## HMnNiO3 (space group Cmc21, no. 36), Li_i^×, simulation box of 24 atoms
r²SCAN results
remark: doubtful
net spin moment of the cell: 0.118 μB
largest spin moment on one atom: 3.792 μB

## ordered Hg0.2Zn0.8S (space group I-4, no. 82), H_i^×, simulation box of 30 atoms
WC results
net spin moment of the cell: 0.926 μB
largest spin moment on one atom: 0.244 μB

## GaAl5As3Sb3 (space group P3m1, no. 156), S_As (next to 1 Al and 3 Ga), sublattice concentration 1/12
LDA results
remark: doubtful: the moment doesn't fit the electron count, so bands are partly filled on this k-mesh
net spin moment of the cell: 0.543 μB
largest spin moment on one atom: 0.093 μB

## cation-ordered rocksalt Li3NbO4, Cd_Li, sublattice concentration 1/12
r²SCAN results
net spin moment of the cell: 1 μB
largest spin moment on one atom: 0.344 μB